- the aqueous equilibrium [Sc(H2O)7]³⁺ + NH3 ⇌ [Sc(NH3)(H2O)7]³⁺: ωB97M-V/SMD//B3LYP-D4 with 12 explicit outer waters plus a DLPNO-CCSD(T) correction found without them (remark: the same calculation in ωB97M-V/SMD missed its lab check; the method's mean absolute error on like measurements is 2.3 log units) log10 of the association constant at 25 °C 1.5
- C₂H₃N₃ binding to [Fe(C₂H₃N₃)(H₂O)₅]³⁺ in water (giving [Fe(C₂H₃N₃)₂(H₂O)₄]³⁺ + H₂O), ligand, in any protonation state: 1,2,4-triazole: ωB97M-V/C-PCM//B3LYP-D4 with no outer waters (remark: the same calculation in ωB97M-V/SMD missed its lab check) log10 of the association constant at 25 °C 4.6
- ligand substitution in water (C₃H₂O₄²⁻ + [Fe(H₂O)₆]³⁺ ⇌ [Fe(C₃H₂O₄)(H₂O)₄]⁺ + 2 H₂O), ligand, in any protonation state: malonate: ωB97M-V/C-PCM//B3LYP-D4 with no outer waters (remark: the same calculation in ωB97M-V/SMD missed its lab check) log10 of the association constant at 25 °C 42.1
- the aqueous equilibrium [Cu(H2O)4]⁺ + I⁻ ⇌ [CuI(H2O)3] + H2O: ωB97M-V/SMD//B3LYP-D4 with 12 explicit outer waters (remark: this method missed its lab check; the method's mean absolute error on like measurements is 1.8 log units) log10 of the association constant at 25 °C 5.2, ΔrG⦵(25 °C) -29.7 kJ mol⁻¹
- the aqueous equilibrium [Fe(H2O)6]³⁺ + H3SiO4⁻ ⇌ [Fe(H3SiO4)(H2O)5]²⁺ + H2O, ligand, in any protonation state: silicate: PBE0-D3(BJ)/SMD//B3LYP-D4 with no outer waters (remark: the same calculation in ωB97M-V/SMD missed its lab check; the method's mean absolute error on like measurements is 8.8 log units) log10 of the association constant at 25 °C 24.2
- ligand-exchange equilibrium [Co(H₂O)₆]³⁺ + C₅H₇O₂⁻ ⇄ [Co(C₅H₇O₂)(H₂O)₄]²⁺ + 2 H₂O in aqueous medium, ligand, in any protonation state: acetylacetonate: LC-ωPBE-D3(BJ)/SMD//B3LYP-D4 with no outer waters (remark: the same calculation in ωB97M-V/SMD missed its lab check; the method's mean absolute error on like measurements is 8.8 log units; a ligand is largely a radical, so the oxidation state is only formal) log10 of the association constant at 25 °C 38.2
- reaction [BiF₄(H₂O)]⁻ + F⁻ ⇌ [BiF₅]²⁻ + H₂O in aqueous solution: ωB97M-V/C-PCM//B3LYP-D4 with no outer waters (remark: the same calculation in ωB97M-V/SMD missed its lab check) log10 of the association constant at 25 °C 9.7
- the aqueous equilibrium [IrCl3(H2O)3] + Cl⁻ ⇌ [IrCl4(H2O)2]⁻ + H2O: ωB97M-V/C-PCM//B3LYP-D4 with no outer waters (remark: the same calculation in ωB97M-V/SMD missed its lab check) log10 of the association constant at 25 °C 7.3
- aqueous equilibrium [Cu(C2O4)(H2O)]⁻ + C2O4²⁻ ⇌ [Cu(C2O4)2]³⁻ + H2O, ligand, in any protonation state: oxalate: LC-ωPBE-D3(BJ)/SMD//B3LYP-D4 with no outer waters (remark: the same calculation in ωB97M-V/SMD missed its lab check; the method's mean absolute error on like measurements is 8.8 log units) log10 of the association constant at 25 °C 2.6
- conversion of aqueous [Cu(H₂O)₆]²⁺ to [Cu(C₅H₇O₂)(H₂O)₄]⁺ with uptake of one C₅H₇O₂⁻ and loss of 2 H₂O, ligand, in any protonation state: acetylacetonate: PBE0-D3(BJ)/SMD//B3LYP-D4 with no outer waters (remark: the same calculation in ωB97M-V/SMD missed its lab check; the method's mean absolute error on like measurements is 8.8 log units) log10 of the association constant at 25 °C 20.6
- [Fe(H₂O)₆]^3+ + CN^- <=> [Fe(CN)(H₂O)₅]^2+ + H₂O (aqueous), ligand, in any protonation state: cyanide: LC-ωPBE-D3(BJ)/SMD//B3LYP-D4 with no outer waters (remark: the same calculation in ωB97M-V/SMD missed its lab check; the method's mean absolute error on like measurements is 8.8 log units) log10 of the association constant at 25 °C 14.3
- complex-formation step [Cd(HO₂)(H₂O)₅]⁺ + HO₂⁻ → [Cd(HO₂)₂(H₂O)₄] + H₂O in aqueous medium, ligand, in any protonation state: peroxide: ωB97M-V/SMD//B3LYP-D4 with no outer waters (remark: this method missed its lab check; the method's mean absolute error on like measurements is 8.1 log units; a structure keeps a stray imaginary mode) log10 of the association constant at 25 °C 6.7, ΔrG⦵(25 °C) -38.2 kJ mol⁻¹
- the aqueous equilibrium [Ga(H2O)6]³⁺ + C2H3N4⁻ ⇌ [Ga(C2H4N4)(OH)(H2O)4]²⁺ + H2O, ligand, in any protonation state: 3-amino-1,2,4-triazole: PBE0-D3(BJ)/SMD//B3LYP-D4 with 12 explicit outer waters (remark: the same calculation in ωB97M-V/SMD missed its lab check; the method's mean absolute error on like measurements is 2.2 log units) log10 of the association constant at 25 °C 11.9
- the aqueous equilibrium [FeF(H2O)5]²⁺ + F⁻ ⇌ [FeF2(H2O)4]⁺ + H2O: ωB97M-V/SMD//B3LYP-D4 with no outer waters (remark: this method missed its lab check; the method's mean absolute error on like measurements is 8.1 log units) log10 of the association constant at 25 °C 22.6, ΔrG⦵(25 °C) -129.2 kJ mol⁻¹
- formation of [Ni(C₂H₃N₃)₂(H₂O)₄]²⁺ from [Ni(C₂H₃N₃)(H₂O)₅]²⁺ and C₂H₃N₃ in aqueous solution with release of H₂O, ligand, in any protonation state: 1,2,4-triazole: ωB97M-V/C-PCM//B3LYP-D4 with no outer waters (remark: the same calculation in ωB97M-V/SMD missed its lab check) log10 of the association constant at 25 °C 3.7
- [Au(NH₃)(H₂O)]⁺(aq) + NH₃(aq) ⇌ [Au(NH₃)₂]⁺(aq) + H₂O: LC-ωPBE-D3(BJ)/SMD//B3LYP-D4 with no outer waters (remark: the same calculation in ωB97M-V/SMD missed its lab check; the method's mean absolute error on like measurements is 8.8 log units) log10 of the association constant at 25 °C 13.4
- complexation reaction [In(C₂H₈N₂)(H₂O)₄]³⁺ + C₂H₈N₂ = [In(C₂H₈N₂)₂(H₂O)₂]³⁺ + 2 H₂O in water, ligand, in any protonation state: ethylenediamine: r2SCAN-D4/SMD//B3LYP-D4 with no outer waters (remark: the same calculation in ωB97M-V/SMD missed its lab check; the method's mean absolute error on like measurements is 8.8 log units) log10 of the association constant at 25 °C 15.0
- aqueous-phase displacement of H₂O from the [Co(H₂O)₆]²⁺ ion by Cl⁻ to form [CoCl(H₂O)₅]⁺: ωB97M-V/SMD//B3LYP-D4 with 12 explicit outer waters (remark: this method missed its lab check; the method's mean absolute error on like measurements is 1.8 log units) log10 of the association constant at 25 °C 1.1, ΔrG⦵(25 °C) -6.4 kJ mol⁻¹
- the aqueous equilibrium [TiCl(H2O)5]³⁺ + Cl⁻ ⇌ [TiCl2(H2O)4]²⁺ + H2O: ωB97M-V/C-PCM//B3LYP-D4 with no outer waters (remark: the same calculation in ωB97M-V/SMD missed its lab check) log10 of the association constant at 25 °C 20.2
- formation of [Co(C₂H₆O₂)(H₂O)₄]²⁺ from [Co(H₂O)₆]²⁺ and C₂H₆O₂ with release of 2 H₂O in aqueous solution, ligand, in any protonation state: ethylene glycol: r2SCAN-D4/SMD//B3LYP-D4 with 12 explicit outer waters (remark: the same calculation in ωB97M-V/SMD missed its lab check; the method's mean absolute error on like measurements is 1.9 log units; a structure keeps a stray imaginary mode) log10 of the association constant at 25 °C 0.8
- the aqueous equilibrium [Cu(C3H2O4)(H2O)2]⁻ + C3H2O4²⁻ ⇌ [Cu(C3H2O4)2(H2O)]³⁻ + H2O, ligand, in any protonation state: malonate: r2SCAN-D4/SMD//B3LYP-D4 with 12 explicit outer waters (remark: the same calculation in ωB97M-V/SMD missed its lab check; the method's mean absolute error on like measurements is 1.9 log units) log10 of the association constant at 25 °C -3.0
- aqueous equilibrium [CdF3(H2O)2]⁻ + F⁻ ⇌ [CdF4]²⁻ + 2 H2O: r2SCAN-D4/SMD//B3LYP-D4 with no outer waters (remark: the same calculation in ωB97M-V/SMD missed its lab check; the method's mean absolute error on like measurements is 8.8 log units) log10 of the association constant at 25 °C 8.0
- the aqueous equilibrium [NiCl2(H2O)4] + Cl⁻ ⇌ [NiCl3(H2O)3]⁻ + H2O: ωB97M-V/C-PCM//B3LYP-D4 with no outer waters (remark: the same calculation in ωB97M-V/SMD missed its lab check) log10 of the association constant at 25 °C 1.7
- equilibrium [WF₆(H₂O)](aq) + F⁻(aq) ⇌ [WF₇]⁻(aq) + H₂O: r2SCAN-D4/SMD//B3LYP-D4 with no outer waters (remark: the same calculation in ωB97M-V/SMD missed its lab check; the method's mean absolute error on like measurements is 8.8 log units) log10 of the association constant at 25 °C 25.6